Simulation summary

Compound  Symmetry  Case  Functional  Remark  Result
NaMn2Te3  P63/mmc  -  DFT-r2SCAN  -  computed band gap 0.00 eV
Li2MnSi2O6  Fdd2  -  r2SCAN+U  -  largest atomic moment 4.04 μB; magnetisation 0.00 T; lead of parallel spins over the best other order -3 meV per magnetic atom
Sr2Ti2O5  P4/mmm  -  DFT-r2SCAN  -  computed band gap 0.00 eV
Ca2PtInGaAs3  P-3m1  (10-12) surface  r2SCAN+rVV10  perhaps lowered by a distortion  surface energy 0.92 J/m2
Cs3BiTe3  Cmce  treated as non-magnetic  r2SCAN+rVV10  -  density 4.55 g/cm³; cohesive energy 2.72 eV/atom
Ti3NbO7N  Cm  gap: HSE06, wavelength: 248, period: 100, width: 30, height: 150  Meep, on r2SCAN with the gap of HSE06  -  wire-grid extinction ratio at 248 nm 42.0 dB; wire-grid transmittance at 248 nm 39 %
high-pressure orthorhombic WO2  -  -  r2SCAN+U  -  lattice thermal conductivity along a at 300 K by the Boltzmann equation in r2SCAN+U 31.79 W/(m K); lattice thermal conductivity along b at 300 K by the Boltzmann equation in r2SCAN+U 29.62 W/(m K); lattice thermal conductivity along c at 300 K by the Boltzmann equation in r2SCAN+U 20.40 W/(m K); lattice thermal conductivity in its best direction at 300 K by the Boltzmann equation in r2SCAN+U 31.79 W/(m K); free path beyond which half of the heat is carried at 300 K by the Boltzmann equation in r2SCAN+U 156.6 nm; mean lattice thermal conductivity with one isotope of each element at 300 K by the Boltzmann equation in r2SCAN+U 27.87 W/(m K)
CoTiN2  I-42d  (102)-oriented surface  DFT-r2SCAN  -  surface energy 1.84 J/m2
NaAlTe2  I-42d  -  r2SCAN+rVV10  -  density 3.84 g/cm³; cohesive energy 3.27 eV/atom
PdIn  Pm-3m  (110) surface  DFT-r2SCAN  -  work function 4.55 eV
Cr4C3N  P-6m2  (30-31)-oriented surface, treated as non-magnetic  DFT-r2SCAN  -  surface energy 3.50 J/m2
Ta2OsC3  P-62m  -  DFT-r2SCAN  -  bulk modulus 302 GPa